Calculated properties

Pd substituting for Ru at the basal ⟨a⟩ edge dislocation in hexagonal ruthenium (space group #194) (1/3⟨11-20⟩(0001) slip system, line direction ξ = ⟨1-100⟩, 1 defect per 9.3 Å of line length) was studied in DFT (PBEsol), where its distance from Pd to its nearest atom (at the core) equals 2.58 Å, its Löwdin charge of Pd (at the core) equals 0.22 e, its distance of its best site from the core's centre equals 2.2 Å and its excess Voronoi volume of its best site in the clean core equals 11.2 %.